Calculated properties

[r2SCAN] β-Si3N4, B–O defect pair (B_{Si}–O_{i}), charge -1 (remark: such values missed their lab check): initial-state N 1s binding-energy shift from the perfect crystal (one atom 2.7 Å from the defect's centre) = -0.68 eV, initial-state N 1s binding-energy shift from the perfect crystal (one atom 2.8 Å from the defect's centre, the lower in value of 2 sorts there) = -0.81 eV, initial-state N 1s binding-energy shift from the perfect crystal (one atom 2.8 Å from the defect's centre, the higher in value of 2 sorts there) = -0.55 eV, initial-state Si 2p binding-energy shift from the perfect crystal (one atom 3.0 Å from the defect's centre) = -0.64 eV, initial-state Si 2p binding-energy shift from the perfect crystal (one atom 3.3 Å from the defect's centre) = -0.61 eV, initial-state N 1s binding-energy shift from the perfect crystal (one atom 3.5 Å from the defect's centre) = -0.73 eV